Calculated properties

Q: What does RPBE//rev-vdW-DF2 give for the reaction Ti(N(CH3)2)2Cl2* → Ti(N(CH3)2)Cl2* + N(CH3)2* on Si-terminated C54-TiSi2(111) precovered with 8.8 Cl per nm² (A = 1.36 nm²) (remark: the surface itself rearranges; counts from the reactant's rearranged layer; the top may be too high, as its layer is in a higher form than the reactant's; the search may have missed a lower arrangement of the layer; may include a further rebuilding of the surface; DFT didn't follow the whole path; it binds differently on the clean surface)?
A: The change in transition-state energy from the clean surface, with both energies relative to the gas is 6.48 eV.

Q: What does r²SCAN+rVV10 give for the reaction GeCl2(g) + H* → GeHCl2* (insertion in a surface bond) at a surface Ge atom on Ge(111) surface covered with adsorbed hydrogen (surface supercell of 1.25 nm²) (remark: not checked against measurements)?
A: The adsorption energy before reaction, E(adsorbed) − E(separated) is -0.52 eV and the energy change on going from the separated reactants to the product is -1.15 eV.